{"formula": "Cu₂YPS₂", "sg": "I4/mmm, tetragonal", "xc": "MACE-MPA-0 (machine-learned potential)", "softest optical mode frequency at q = 0 (negative if unstable) [cm^-1]": 29.74}
{"formula": "lithium bismuthate", "sg": "R3̄c, rhombohedral", "xc": "SevenNet-0 (machine-learned potential)", "softest optical mode frequency at q = 0 (negative if unstable) [cm^-1]": -166.3}
{"formula": "ordered In₀.₅Al₀.₅BP₂", "sg": "Amm2, orthorhombic", "case": "ε_[001] = +2%, uniaxial", "xc": "AM05", "theoretical band gap Eg [eV]": 0.19}
{"formula": "chromium(II) fluoride", "sg": "P2₁/c, monoclinic", "case": "ε_[100] = +1.5%, uniaxial", "xc": "LAK", "CBM effective mass [mₑ]": 2.56}
{"formula": "PtCu6", "sg": "R-3m", "case": "at 10 GPa", "xc": "PBEsol", "mean density of states in a window of roughly ±0.2 eV centred on EF [states/eV per atom]": 0.314}
{"formula": "Ga₅SbSe₂Te₇", "sg": "P3m1, trigonal", "xc": "HSEsol", "theoretical band gap Eg [eV]": 0.00}
{"formula": "ordered CuScS₁.₅Se₀.₅", "sg": "C2, monoclinic", "xc": "SCAN", "theoretical Eg (direct) [eV]": 1.472}
{"formula": "Cd4SSe2Te", "sg": "Pm", "case": "+0.75% biaxial strain in the (010) plane", "xc": "Stillinger-Weber (force field)", "volume [Å³/atom]": 28.7}
{"formula": "NiCu₄La", "sg": "Cmmm, orthorhombic", "xc": "revPBE", "mean density of states in a window of roughly ±0.2 eV centred on EF [states/eV per atom]": 0.531}
{"formula": "InSbOF₅", "sg": "C2/m, monoclinic", "xc": "PBEsol", "theoretical band gap Eg [eV]": 0.55}
{"formula": "Ti₅SiC₆", "sg": "P31m, trigonal", "xc": "MACE-MPA-0 (machine-learned potential)", "remark": "without LO-TO splitting", "highest phonon wavenumber at q = 0 (without LO–TO splitting) [cm^-1]": 614}
{"formula": "Zr2Ge2SO", "sg": "P4mm", "xc": "PBEsol", "remark": "doubtful: it includes the strain energy of another functional's geometry", "heat of formation [eV atom⁻¹]": -1.36}
{"formula": "rock-salt ScSe", "sg": "Fm-3m", "xc": "WC", "mean density of states in a window of roughly ±0.2 eV centred on EF [states/eV per atom]": 0.639, "mean Fermi velocity ⟨vF⟩ [10⁵ m/s]": 6.282, "direction-averaged Drude plasma frequency [eV]": 5.854, "(ρλ)_avg over directions [10⁻¹⁶ Ω m²]": 9.599}
{"formula": "ordered Hf₀.₅Zr₀.₅TaTe₄", "sg": "P2/m, monoclinic", "case": "ε_[010] = +2.4%, uniaxial", "xc": "PBE+D3(BJ)", "volume [Å³/atom]": 27.1}
{"formula": "Na2HI", "sg": "P4/mmm", "case": "at 1 GPa", "xc": "PBE", "theoretical band gap Eg [eV]": 1.13}
{"formula": "Ni₆PtFe", "sg": "Cmcm, orthorhombic", "xc": "EAM (force field)", "G_Hill [GPa]": 72.53, "VRH Young's modulus [GPa]": 193.0, "Poisson's ratio νH in the Hill approximation": 0.331, "longitudinal sound velocity vl (polycrystalline) [km s⁻¹]": 5.048, "aggregate shear-wave velocity VS [km s⁻¹]": 2.539, "Debye temperature derived from elastic moduli [K]": 379.7}
{"formula": "MgHgSeTe", "sg": "P3m1", "xc": "PBE", "remark": "doubtful: so small a gap may close between the k-points", "theoretical band gap Eg [eV]": 0.03}
{"formula": "Sc₂YN₃", "sg": "C2/m, monoclinic", "case": "+1.5% equibiaxial strain in (001)", "xc": "r2SCAN", "remark": "without LO-TO splitting", "highest phonon wavenumber at q = 0 (without LO–TO splitting) [cm^-1]": 608}
{"formula": "In₃ScO₆", "sg": "P3̄m1, trigonal", "xc": "PBE", "elastic tensor component C33 [GPa]": 198.9, "elastic tensor component C44 [GPa]": 57.80, "Poisson's ratio νH in the Hill approximation": 0.347, "longitudinal sound velocity vl (polycrystalline) [km s⁻¹]": 6.002, "aggregate shear-wave velocity VS [km s⁻¹]": 2.907, "Debye temperature derived from elastic moduli [K]": 407.0}
{"formula": "AlHf₂N₃", "sg": "Immm, orthorhombic", "case": "P = 12 GPa", "xc": "revPBE", "volume [Å³/atom]": 10.5}
{"formula": "ordered CdSe₀.₅Te₀.₅", "sg": "P6̄m2, hexagonal", "case": "P = 4.5 GPa", "xc": "PBE", "volume [Å³/atom]": 24.5}
{"formula": "TaTiSi₂", "sg": "Pm, monoclinic", "case": "P = 2.5 GPa", "xc": "r2SCAN", "theoretical band gap Eg [eV]": 0.00}
{"formula": "In₃Au", "sg": "P4₂/mnm, tetragonal", "xc": "LDA", "heat of formation [eV atom⁻¹]": -0.01}
{"formula": "GaAl₅As₆", "sg": "P31m, trigonal", "xc": "PBE", "elastic tensor component C33 [GPa]": 141.0, "elastic tensor component C44 [GPa]": 32.01, "Poisson's ratio νH in the Hill approximation": 0.255, "estimated Vickers hardness (empirical correlation) [GPa]": 5.868, "longitudinal sound velocity vl (polycrystalline) [km s⁻¹]": 5.538, "aggregate shear-wave velocity VS [km s⁻¹]": 3.178}
{"formula": "rock salt barium selenide", "sg": "Fm3̄m, cubic", "xc": "PBE", "G_Hill [GPa]": 21.28, "VRH Young's modulus [GPa]": 53.34, "elastic tensor component C11 [GPa]": 80.22, "elastic tensor component C12 [GPa]": 13.94, "elastic tensor component C44 [GPa]": 15.70}
{"formula": "Ta₂YLaO₈", "sg": "P2, monoclinic", "case": "ε_[010] = +1%, uniaxial", "xc": "PET-OMAD-S (machine-learned potential)", "volume [Å³/atom]": 13.2}
{"formula": "ordered In₀.₄Ga₀.₄Al₀.₂As", "sg": "Imm2, orthorhombic", "case": "Imm2 configuration, 40% heteroatomic pairs", "xc": "PBEsol", "volume [Å³/atom]": 24.8}
{"formula": "ordered Ge₁.₅Si₁.₅N₄", "sg": "C2, monoclinic", "case": "ε_[100] = +2.4%, uniaxial", "xc": "HSE06@PBE", "theoretical Eg (direct) [eV]": 4.202}
{"formula": "HfZr2SnO8", "sg": "Amm2", "case": "+6.75% shear strain between [001] and [100]", "xc": "PBEsol", "remark": "doubtful", "orientationally averaged effective hole mass (harmonic average) [mₑ]": 2.442}
{"formula": "MnCoCTe", "sg": "Pmn2₁, orthorhombic", "xc": "optB86b-vdW", "mean density of states in a window of roughly ±0.2 eV centred on EF [states/eV per atom]": 0.560, "spin polarization near EF [%]": -10.23, "largest on-site spin moment [Bohr magnetons]": 2.261}
{"formula": "matlockite-type BaFCl", "sg": "P4/nmm", "xc": "revPBE+D3(BJ)+SOC", "theoretical band gap Eg [eV]": 5.56}
{"formula": "ordered Ba₀.₅Sr₀.₅ZrO₃", "sg": "P4/mmm, tetragonal", "case": "-4.5% equibiaxial strain in (001)", "xc": "PBE", "CBM effective mass [mₑ]": 0.47}